Co_W–H_ad complex in free-standing monolayer 2H-WS2 was studied in r2SCAN+rVV10 (remark: such values missed their lab check), where its transition level above valence band (-1/-2) equals 2.38 eV, its transition level below conduction band (-1/-2) equals -0.41 eV and its transition level relative to the vacuum level (-1/-2) equals -3.57 eV.
Within B2GP-PLYP-D3(BJ)//ωB97X-D3(BJ), gaseous PbCl4 (name: lead tetrachloride) (remark: not checked against measurements) is found to have a vertical ionization energy of 12.00 eV, an adiabatic ionization energy of 11.02 eV, a vertical electron affinity of 2.87 eV, an adiabatic electron affinity of 3.86 eV and an anion vertical detachment energy of 4.43 eV.
A S dopant on a Se site (S_Se) in zinc selenide ZnSe (chemical potentials referenced to the elemental phases) was studied in rev-vdW-DF2 with HSE06 band edges (remark: not checked against measurements), where its formation energy with Fermi level in mid gap equals -0.30 eV and its most stable charge with Fermi level in mid gap equals 0.00 e.
Cu transport along the (11-24)/[1-100] symmetric tilt grain boundary in hexagonal close-packed Ru was studied in r2SCAN (remark: this method missed its lab check), where its energy of the substitutional Cu above the most stable state of Cu there equals 0.00 eV, its energy of the pair of substitutional Cu and a vacancy on Ru sites above the most stable state of Cu there equals 1.44 eV and its energy of the Cu interstitial or interstitialcy above the most stable state of Cu there equals 0.52 eV.